Q: What does DFT-HSE06 give for S on the O site (site 3 of 3) in beta-lutetium pyrosilicate (1 in 28)?
A: The unit cell dimension a is 6.796 Å, the cell length b is 9.027 Å, the unit cell dimension c is 4.739 Å, the average distance from the impurity site to its closest neighbour is 2.061 Å and the relative variation of the volume per atom is 2.227 %.

Q: What does DFT-r2SCAN give for intermetallic BaGa (P63/mmc, No. 194)?
A: The unit cell dimension a is 5.712 Å and the unit cell dimension c is 5.119 Å.

Task: estimate the DFT-r2SCAN result for intermetallic BaSr2Zn (C2/m, No. 12).
Answer: unit cell dimension a 8.157 Å, cell length b 8.162 Å and unit cell dimension c 11.38 Å

Task: estimate the r²SCAN+D3(BJ) result for As on the Se site in WMoS3Se (P-3m1, No. 164) (1 in 6).
Answer: unit cell dimension a 3.204 Å, unit cell dimension c 24.86 Å, average distance from the dopant site to its 3 nearest neighbors 2.527 Å and relative variation of the volume per atom -0.643 %

Task: estimate the DFT-r2SCAN result for Si4CSn2Ge (P-4m2, No. 115).
Answer: unit cell dimension a 3.842 Å, unit cell dimension c 11.24 Å, theoretical density 4.347 g/cm3, average nearest-neighbor distance ⟨dNN⟩ 2.322 Å, average bond length from Ge to its 4 closest atoms 2.377 Å and average bond length from Sn to its 4 closest atoms 2.529 Å

Task: estimate the DFT-r2SCAN result for W substituting for Ta in TaRh (P21/m) (1 in 16).
Answer: unit cell dimension a 2.825 Å, cell length b 4.579 Å, unit cell dimension c 4.892 Å, average distance from the dopant site to its 12 nearest neighbors 2.816 Å and relative variation of the volume per atom -0.449 %

Task: estimate the DFT-r2SCAN result for Ge on the Al site in ScTiCu4GaAl (P4/mmm, No. 123) (1 in 4).
Answer: unit cell dimension a 4.264 Å, unit cell dimension c 6.105 Å, average distance from the dopant site to its 8 nearest neighbors 2.609 Å and relative variation of the volume per atom -0.083 %

Task: estimate the DFT-r2SCAN result for cesium lithium iodide (CsLiI2) (Immm, No. 71).
Answer: unit cell dimension a 4.741 Å, cell length b 8.317 Å, unit cell dimension c 17.45 Å, theoretical density 3.800 g/cm3, average nearest-neighbor distance ⟨dNN⟩ 3.047 Å and minimum atomic pair distance r_min 2.741 Å

Task: estimate the DFT-r2SCAN result for intermetallic Hf2Pt9Zn (P4/mmm, No. 123).
Answer: unit cell dimension a 3.980 Å and unit cell dimension c 11.84 Å

Task: estimate the r²SCAN+D3(BJ) result for Ge on the Sb site in SbAt3 (R-3, No. 148) (12.5% Ge).
Answer: unit cell dimension a 7.563 Å, unit cell dimension c 21.09 Å, average distance from the dopant site to its 6 nearest neighbors 3.025 Å and relative variation of the volume per atom -1.681 %

Task: estimate the DFT-r2SCAN result for Au on the Zn site in intermetallic Ti3WZn2 (P4/mmm, No. 123) (1 in 8).
Answer: unit cell dimension a 3.190 Å, unit cell dimension c 9.284 Å, average distance from the dopant site to its 14 nearest neighbors 2.954 Å and relative variation of the volume per atom 0.752 %

Task: estimate the DFT-PBEsol result for a (110) film of intermetallic Ti2NbCo (about 8 Å thick (on the ordered crystal's own axes)).
Answer: unit cell dimension a 4.245 Å, cell length b 6.525 Å, average nearest-neighbor distance ⟨dNN⟩ 2.515 Å and separation of the outermost nuclei along the surface normal 6.412 Å

Q: What does rev-vdW-DF2 give for In4Se3S (P3m1, No. 156)?
A: The unit cell dimension a is 4.017 Å and the unit cell dimension c is 16.61 Å.

Q: What does DFT-PBEsol give for Rh on the Co site in intermetallic Cr2Co (I4/mmm, No. 139) (1 in 9)?
A: The unit cell dimension a is 2.432 Å, the unit cell dimension c is 11.08 Å, the average distance from the dopant site to its 12 nearest neighbors is 2.490 Å and the relative variation of the volume per atom is 1.565 %.

Q: What does DFT-r2SCAN give for As on the Te site (site 1 of 2) in CdZn3S2Te2 (P3m1, No. 156) (1 in 8)?
A: The unit cell dimension a is 4.120 Å, the unit cell dimension c is 13.59 Å, the average distance from the dopant site to its 4 nearest neighbors is 2.396 Å and the relative variation of the volume per atom is -1.970 %.

Q: What does DFT-PBEsol give for Pb on the Y site in scheelite-type yttrium orthovanadate (1 in 8)?
A: The unit cell dimension a is 5.014 Å, the unit cell dimension c is 11.19 Å, the average distance from the dopant site to its 8 nearest neighbors is 2.422 Å and the relative variation of the volume per atom is 0.905 %.